DFT results

We ran HISS on an O dangling bond with two Hf back bonds close to the interface of amorphous HfO2 on monolayer WS2 (distance from interface 2 into the amorphous HfO2: 1.2 Å) (remark: one site in one model; shallow levels aren't counted; the defect moves or rebonds away from this site) and found that its energetically favored charge state with EF at the top of the valence band of monolayer WS2 is 1 e and its energetically favored charge state for a Fermi energy at the bottom of the conduction band of single-layer WS2 is -1 e.